Q: What does r2SCAN-D4//ωB97X-D3(BJ) give for gaseous GaHBr2 (name: dibromohydridogallium) (remark: this method's mean absolute error is over its lab check's limit)?
A: The vertical IE is 10.27 eV.

Q: What does PBE0-D3(BJ)//ωB97X-D3(BJ) give for gaseous IrCp(thf) (name: (cyclopentadienyl)(tetrahydrofuran)iridium) (remark: not checked against measurements; a ground state's spin is unsure)?
A: The vertical IE is 5.48 eV, the IP_ad is 5.26 eV, the AEA to a weakly bound anionic complex of fragments is 0.28 eV and the anion VDE (anion is a weakly bound complex of fragments) is 1.45 eV.

Q: What does PBE0-D3(BJ)//ωB97X-D3(BJ) give for gaseous Al(PH3) (name: (phosphine)aluminium) (remark: not checked against measurements)?
A: The vertical IE is 5.71 eV, the IP_ad is 5.54 eV, the vertical electron affinity (VEA) is 0.39 eV, the adiabatic EA is 0.56 eV and the VDE of the anion is 0.66 eV.

Q: What does r2SCAN-D4//ωB97X-D3(BJ) give for gaseous GeH(vinyl) (name: hydrido(vinyl)germanium) (remark: not checked against measurements)?
A: The vertical IE is 8.64 eV, the IE_ad (rearranged cation structure) is 7.21 eV, the vertical electron affinity (VEA) is 1.11 eV, the adiabatic EA is 1.21 eV and the VDE of the anion is 1.22 eV.

Q: What does r2SCAN-D4//ωB97X-D3(BJ) give for gaseous SiH2 (name: silylene) (remark: this method's mean absolute error is over its lab check's limit)?
A: The vertical IE is 9.28 eV and the adiabatic EA is 1.38 eV.

Task: estimate the B2GP-PLYP-D3(BJ)//ωB97X-D3(BJ) result for gaseous AlI (name: aluminium monoiodide).
Answer: vertical IE 8.64 eV and IP_ad 8.62 eV

Task: estimate the r2SCAN-D4//ωB97X-D3(BJ) result for gaseous BH2(OEt) (name: ethoxyborane) (remark: not checked against measurements).
Answer: vertical IE 10.66 eV and IP_ad 9.70 eV

Task: estimate the r2SCAN-D4//ωB97X-D3(BJ) result for gaseous Ge(OEt)4 (name: tetraethoxygermane) (remark: not checked against measurements).
Answer: vertical IE 8.91 eV and IP_ad 8.76 eV

Task: estimate the PBE0-D3(BJ)//ωB97X-D3(BJ) result for gaseous SO2F (name: fluorodioxosulfur) (remark: not checked against measurements).
Answer: vertical IE 12.02 eV, IP_ad 10.75 eV, vertical electron affinity (VEA) 2.84 eV and VDE of the anion 4.27 eV

Task: estimate the ωB97M-V//ωB97X-D3(BJ) result for gaseous AlMe2(SiMe3) (name: dimethyl(trimethylsilyl)aluminium) (remark: not checked against measurements).
Answer: vertical IE 8.29 eV, IP_ad 7.50 eV, adiabatic EA 0.19 eV and VDE of the anion 0.85 eV

Q: What does PBE0-D3(BJ)//ωB97X-D3(BJ) give for gaseous InMe2(CF3) (name: dimethyl(trifluoromethyl)indium) (remark: not checked against measurements)?
A: The vertical IE is 9.54 eV, the IP_ad is 8.26 eV, the vertical electron affinity (VEA) is 0.19 eV, the adiabatic EA is 0.91 eV and the VDE of the anion is 1.78 eV.

Task: estimate the ωB97M-V//ωB97X-D3(BJ) result for gaseous Si(SiH3)Cl3 (name: trichloro(silyl)silane).
Answer: vertical IE 10.61 eV and IP_ad 9.74 eV

Q: What does ωB97M-V//ωB97X-D3(BJ) give for gaseous Be(OH)2 (name: dihydroxoberyllium) (remark: not checked against measurements)?
A: The vertical IE is 11.89 eV and the IP_ad is 11.47 eV.

Q: What does ωB97M-V//ωB97X-D3(BJ) give for gaseous ZnEt(OSiMe3) (name: ethyl(trimethylsiloxo)zinc) (remark: not checked against measurements)?
A: The vertical IE is 9.53 eV and the IP_ad is 8.71 eV.

Q: What does PBE0-D3(BJ)//ωB97X-D3(BJ) give for gaseous CF3CF=CHF (name: (Z)-1,2,3,3,3-pentafluoropropene)?
A: The vertical IE is 10.91 eV and the IP_ad is 10.35 eV.

Task: estimate the r2SCAN-D4//ωB97X-D3(BJ) result for gaseous FSO3H (name: fluorosulfonic acid) (remark: this method's mean absolute error is over its lab check's limit).
Answer: vertical IE 12.45 eV

Q: What does B2GP-PLYP-D3(BJ)//ωB97X-D3(BJ) give for gaseous LaOCl (name: chlorooxolanthanum) (remark: not checked against measurements)?
A: The vertical IE is 9.31 eV, the IP_ad is 9.02 eV, the vertical electron affinity (VEA) is 0.97 eV, the adiabatic EA is 1.00 eV and the VDE of the anion is 1.08 eV.

Task: estimate the B2GP-PLYP-D3(BJ)//ωB97X-D3(BJ) result for gaseous SiH3(NHMe) (name: (methylamino)silane) (remark: not checked against measurements).
Answer: vertical IE 9.12 eV and IP_ad 8.60 eV

Task: estimate the r2SCAN-D4//ωB97X-D3(BJ) result for gaseous NH2 (name: amino radical) (remark: not checked against measurements).
Answer: vertical IE 11.99 eV, vertical electron affinity (VEA) 0.52 eV, adiabatic EA 0.53 eV and VDE of the anion 0.52 eV

Q: What does r2SCAN-D4//ωB97X-D3(BJ) give for gaseous BH(NHMe)2 (name: bis(methylamino)borane) (remark: this method's mean absolute error is over its lab check's limit)?
A: The vertical IE is 8.06 eV.

Q: What does r2SCAN-D4//ωB97X-D3(BJ) give for gaseous Y(EtCp)3 (name: tris(ethylcyclopentadienyl)yttrium) (remark: not checked against measurements)?
A: The vertical IE is 6.51 eV and the IP_ad is 6.44 eV.

Q: What does CCSD(T)//ωB97X-D3(BJ) give for gaseous IrBr (name: iridium monobromide) (remark: not checked against measurements)?
A: The vertical IE is 8.75 eV and the IP_ad is 8.81 eV.

Task: estimate the B2GP-PLYP-D3(BJ)//ωB97X-D3(BJ) result for gaseous BBr2(SH) (name: dibromo(sulfanyl)borane) (remark: not checked against measurements).
Answer: vertical IE 10.31 eV, IP_ad 10.01 eV, adiabatic EA 0.46 eV and VDE of the anion 1.81 eV

Task: estimate the PBE0-D3(BJ)//ωB97X-D3(BJ) result for gaseous CH2Cl (name: chloromethyl radical) (remark: not checked against measurements).
Answer: vertical IE 8.98 eV, vertical electron affinity (VEA) -0.10 eV and VDE of the anion 1.43 eV

Task: estimate the B2GP-PLYP-D3(BJ)//ωB97X-D3(BJ) result for gaseous SiBr2 (name: dibromosilylene).
Answer: vertical IE 9.55 eV and IP_ad 9.14 eV

Task: estimate the r2SCAN-D4//ωB97X-D3(BJ) result for gaseous RhH2Cl (name: chlorodihydridorhodium) (remark: not checked against measurements; a species has a lower, rearranged form).
Answer: vertical IE 9.28 eV, vertical electron affinity (VEA) 1.37 eV and adiabatic EA 2.33 eV

Task: estimate the PBE0-D3(BJ)//ωB97X-D3(BJ) result for gaseous SiMe2(CF3) (name: dimethyl(trifluoromethyl)silicon) (remark: not checked against measurements).
Answer: vertical IE 8.37 eV, IP_ad 7.27 eV, vertical electron affinity (VEA) 0.90 eV and VDE of the anion 2.19 eV

Q: What does PBE0-D3(BJ)//ωB97X-D3(BJ) give for gaseous ScMe2(OH) (name: hydroxodimethylscandium) (remark: not checked against measurements)?
A: The vertical IE is 8.50 eV, the IP_ad is 7.99 eV, the vertical electron affinity (VEA) is 0.36 eV, the adiabatic EA is 0.57 eV and the VDE of the anion is 0.78 eV.

Q: What does ωB97M-V//ωB97X-D3(BJ) give for gaseous NbOBr (name: bromooxoniobium) (remark: not checked against measurements)?
A: The vertical IE is 7.97 eV, the IP_ad is 7.84 eV, the vertical electron affinity (VEA) is 1.49 eV, the adiabatic EA is 1.69 eV and the VDE of the anion is 1.79 eV.

Task: estimate the CCSD(T)//ωB97X-D3(BJ) result for gaseous GeH(NH2)3 (name: triaminogermane) (remark: not checked against measurements).
Answer: vertical IE 9.28 eV and IP_ad 8.71 eV

Task: estimate the CCSD(T)//ωB97X-D3(BJ) result for gaseous IrF(CO) (name: carbonylfluoroiridium) (remark: not checked against measurements).
Answer: vertical IE 10.19 eV, IP_ad 9.74 eV, vertical electron affinity (VEA) 3.03 eV, adiabatic EA 3.20 eV and VDE of the anion 3.33 eV

Q: What does B2GP-PLYP-D3(BJ)//ωB97X-D3(BJ) give for gaseous AlMe2(OSiH3) (name: dimethyl(siloxo)aluminium) (remark: not checked against measurements)?
A: The vertical IE is 9.90 eV, the IP_ad is 9.11 eV, the adiabatic EA is 0.07 eV and the VDE of the anion is 0.97 eV.